First-principles data

At the RPBE level, methanol on clean W(110) (molecular adsorption, coverage 0.88 nm⁻²) shows a shortest O(adsorbate)-W(surface) bond length of 2.33 Å.